First-principles data

According to harmonic transition-state theory on rev-vdW-DF2, the reaction Rh(hfac)(CO)2* + O* → Rh(CF3C(O)CC(CF3)O)(CO)2* + OH* on Rh(211) precovered with 5.6 O per nm² (1.78 nm² cell, hfac: hexafluoroacetylacetonate) (remark: this method missed its lab check on clean surfaces' barriers; the layer rearranges into a higher form than its reference, and a lower one may exist; may be too fast, as any rise to the separated fragments isn't counted) has a log₁₀(k_1/s⁻¹), forward step, per site with θ = 1 for each adsorbed reactant, T = 200 °C of -6.6, a log₁₀(k_1/s⁻¹), forward step, per site with θ = 1 for each adsorbed reactant, T = 300 °C of -3.1 and a log₁₀(k_1/s⁻¹), forward step, per site with θ = 1 for each adsorbed reactant, T = 400 °C of -0.7. At the harmonic transition-state theory on RPBE//rev-vdW-DF2 level, the cleavage of CH3NC(CH3)NCH2* into CH3NC(CH2)NCH2* and H* on Al/Cu-terminated η2-CuAl(001) (setting with b shortest and a longest) shows a log₁₀ of the forward rate constant k_f (s⁻¹) at 200 °C of -4.2, a log₁₀ of the forward rate constant k_f (s⁻¹) at 300 °C of -1.3, a log₁₀ of the forward rate constant k_f (s⁻¹) at 400 °C of 0.8, a 300 °C reverse rate constant per site at unit coverages, log10(k/s⁻¹) of 7.8 and a log10 of the fraction of gas-phase collisions with the surface that lead to reaction at 300 °C of -0.3. At the harmonic transition-state theory on rev-vdW-DF2 level, the decomposition of adsorbed Al(acac)(N(CH3)2)2 to adsorbed Al(N(CH3)2)2 and adsorbed acetylacetonate on the Al/Ru-terminated (110) surface of RuAl (acac: acetylacetonate) (remark: this method missed its lab check on barriers) shows a log₁₀ of the forward rate constant k_f (s⁻¹) at 200 °C of 7.4, a log₁₀ of the forward rate constant k_f (s⁻¹) at 300 °C of 8.6, a log₁₀ of the forward rate constant k_f (s⁻¹) at 400 °C of 9.5, a 300 °C reverse rate constant per site at unit coverages, log10(k/s⁻¹) of 12.5 and a log10 of the fraction of gas-phase collisions with the surface that lead to reaction at 300 °C of 0.0. According to harmonic transition-state theory on r²SCAN+rVV10//rev-vdW-DF2, the reaction Si3H8* + F* → SiH3SiH2SiH2* + HF* on Ru/Si-terminated CsCl-type RuSi(110) precovered with 12.3 F per nm² (0.97 nm² cell) (remark: the same calculation in rev-vdW-DF2 missed its lab check on clean surfaces' barriers; the surface itself rearranges; the layer rearranges into a lower form than its reference; an adsorbed state may be short-lived; it may split as it lands; the layer has a lower arrangement that the search missed; the barrier may be too high, as the path starts above the reactants' lowest state; may include a further rebuilding of the surface) has a log₁₀(k_1/s⁻¹), forward step, per site with θ = 1 for each adsorbed reactant, T = 200 °C of 1.7, a log₁₀(k_1/s⁻¹), forward step, per site with θ = 1 for each adsorbed reactant, T = 300 °C of 3.4 and a log₁₀(k_1/s⁻¹), forward step, per site with θ = 1 for each adsorbed reactant, T = 400 °C of 4.5. According to harmonic transition-state theory on RPBE//rev-vdW-DF2, the reaction CH3OH* → CH3O* + H* on Ru(0001) precovered with 1.9 (MeCp) per nm² (1.59 nm² cell) has a log₁₀ of the forward rate constant k_f (s⁻¹) at 200 °C of 7.4, a log₁₀ of the forward rate constant k_f (s⁻¹) at 300 °C of 8.3, a log₁₀ of the forward rate constant k_f (s⁻¹) at 400 °C of 8.9 and a 300 °C reverse rate constant per site at unit coverages, log10(k/s⁻¹) of 3.8. At the harmonic transition-state theory on RPBE//rev-vdW-DF2 level, the reaction CH2CH* → CH2* + CH* on Al/Cu-terminated θ-CuAl2(101) (remark: the barrier may be too low, as DFT didn't follow the whole path) shows a log₁₀ of the forward rate constant k_f (s⁻¹) at 200 °C of -2.1, a log₁₀ of the forward rate constant k_f (s⁻¹) at 300 °C of 0.5, a log₁₀ of the forward rate constant k_f (s⁻¹) at 400 °C of 2.3 and a 300 °C reverse rate constant per site at unit coverages, log10(k/s⁻¹) of 7.5. At the harmonic transition-state theory on r²SCAN+rVV10//rev-vdW-DF2 level, the loss of one N atom from adsorbed NH2N to the Pt(111) surface, leaving NH2* and N* (remark: the same calculation in rev-vdW-DF2 missed its lab check on barriers) shows a log₁₀ of the forward rate constant k_f (s⁻¹) at 200 °C of 1.6, a log₁₀ of the forward rate constant k_f (s⁻¹) at 300 °C of 3.6, a log₁₀ of the forward rate constant k_f (s⁻¹) at 400 °C of 5.0 and a 300 °C reverse rate constant per site at unit coverages, log10(k/s⁻¹) of -2.2. According to harmonic transition-state theory on optB88-vdW//rev-vdW-DF2, the splitting of Al(CH3)F2* into AlF2* and CH3* on the NiAl(100) surface with aluminum as the outermost layer (remark: the same calculation in rev-vdW-DF2 missed its lab check on barriers) has a log₁₀ of the forward rate constant k_f (s⁻¹) at 200 °C of 5.8, a log₁₀ of the forward rate constant k_f (s⁻¹) at 300 °C of 7.0, a log₁₀ of the forward rate constant k_f (s⁻¹) at 400 °C of 7.7, a 300 °C reverse rate constant per site at unit coverages, log10(k/s⁻¹) of 7.8 and a log10 of the fraction of gas-phase collisions with the surface that lead to reaction at 300 °C of 0.0. At the harmonic transition-state theory on optB88-vdW//rev-vdW-DF2 level, the reaction CH3CH* → CH3* + CH* on Sc/Si-terminated ScSi(010) (axes c < a < b) (remark: the same calculation in rev-vdW-DF2 missed its lab check on barriers) shows a log₁₀ of the forward rate constant k_f (s⁻¹) at 200 °C of 3.9, a log₁₀ of the forward rate constant k_f (s⁻¹) at 300 °C of 5.5, a log₁₀ of the forward rate constant k_f (s⁻¹) at 400 °C of 6.6 and a 300 °C reverse rate constant per site at unit coverages, log10(k/s⁻¹) of 0.0. At the harmonic transition-state theory on optB88-vdW//rev-vdW-DF2 level, the reaction MoO2I2* + Al* → MoO2I* + AlI* on Mo(110) precovered with 14.3 Al per nm² (1.12 nm² cell) (remark: the same calculation in rev-vdW-DF2 missed its lab check on clean surfaces' barriers; it may split as it lands; only an estimate, as no saddle converged; may be too fast, as any rise to the separated fragments isn't counted) shows a log₁₀(k_1/s⁻¹), forward step, per site with θ = 1 for each adsorbed reactant, T = 200 °C of 6.4, a log₁₀(k_1/s⁻¹), forward step, per site with θ = 1 for each adsorbed reactant, T = 300 °C of 7.5 and a log₁₀(k_1/s⁻¹), forward step, per site with θ = 1 for each adsorbed reactant, T = 400 °C of 8.2. According to harmonic transition-state theory on RPBE//rev-vdW-DF2, the decomposition of SiH2I2* to SiH2I* + I* over silicon-terminated C54 TiSi2(111) with additional preadsorbed silicon (8.8 atoms/nm²) (cell cross-section 1.36 nm^2) (remark: the reactant is unbound in this method, so this means little) has a log₁₀ of the forward rate constant k_f (s⁻¹) at 200 °C of 6.6, a log₁₀ of the forward rate constant k_f (s⁻¹) at 300 °C of 7.6 and a log₁₀ of the forward rate constant k_f (s⁻¹) at 400 °C of 8.3. According to harmonic transition-state theory on rev-vdW-DF2, the elementary step ZrF4(ads) + AlI2(ads) → AlFI2(ads) + ZrF3(ads) on Al-terminated D0_23 ZrAl3(110) (remark: this method missed its lab check on barriers) has a log₁₀(k_1/s⁻¹), forward step, per site with θ = 1 for each adsorbed reactant, T = 200 °C of 4.5, a log₁₀(k_1/s⁻¹), forward step, per site with θ = 1 for each adsorbed reactant, T = 300 °C of 6.1, a log₁₀(k_1/s⁻¹), forward step, per site with θ = 1 for each adsorbed reactant, T = 400 °C of 7.2 and a 300 °C reverse rate constant per site at unit coverages, log10(k/s⁻¹) of 10.4. According to harmonic transition-state theory on RPBE//rev-vdW-DF2, the reaction IrCp(CO)2* → Ir(cyclo[CCHCHCHCH])(CO)2* + H* on Ir(211) precovered with 5.5 H per nm² (cell cross-section 1.82 nm^2) (remark: an adsorbate's ring lies on the surface, and has nearly left its metal; may be too fast, as any rise to the separated fragments isn't counted) has a log₁₀ of the forward rate constant k_f (s⁻¹) at 200 °C of 8.5, a log₁₀ of the forward rate constant k_f (s⁻¹) at 300 °C of 9.6 and a log₁₀ of the forward rate constant k_f (s⁻¹) at 400 °C of 10.3. According to harmonic transition-state theory on RPBE//rev-vdW-DF2, Ni(CH2CHCH2)2(ads) → Ni(CH2CHCH2)(ads) + CH2CHCH2(ads) on NiSi2(111) (Si termination, Si precoverage 15.6 nm⁻²) (cell cross-section 1.15 nm^2) (remark: may be too fast, as any rise to the separated fragments isn't counted) has a log₁₀ of the forward rate constant k_f (s⁻¹) at 200 °C of 12.5, a log₁₀ of the forward rate constant k_f (s⁻¹) at 300 °C of 12.6, a log₁₀ of the forward rate constant k_f (s⁻¹) at 400 °C of 12.7 and a log10 of the fraction of gas-phase collisions with the surface that lead to reaction at 300 °C of -1.4. According to harmonic transition-state theory on r²SCAN+rVV10//rev-vdW-DF2, the reaction cyclo[CH(SiCl2)CHCHCHCH]* → (Cp)* + SiCl2* on Si-terminated HfSi(210) (axes b < c < a) (remark: the same calculation in rev-vdW-DF2 missed its lab check on barriers) has a log₁₀ of the forward rate constant k_f (s⁻¹) at 200 °C of 7.1, a log₁₀ of the forward rate constant k_f (s⁻¹) at 300 °C of 8.1, a log₁₀ of the forward rate constant k_f (s⁻¹) at 400 °C of 8.9 and a 300 °C reverse rate constant per site at unit coverages, log10(k/s⁻¹) of 5.4. At the harmonic transition-state theory on RPBE//rev-vdW-DF2 level, the elementary step Hf(NH3)I3* → Hf(NH2)I3* + H* at the Hf/N-terminated (100) surface of HfN (remark: the barrier may be too low, as DFT didn't follow the whole path) shows a log₁₀ of the forward rate constant k_f (s⁻¹) at 200 °C of 9.6, a log₁₀ of the forward rate constant k_f (s⁻¹) at 300 °C of 10.1, a log₁₀ of the forward rate constant k_f (s⁻¹) at 400 °C of 10.4 and a 300 °C reverse rate constant per site at unit coverages, log10(k/s⁻¹) of -4.2.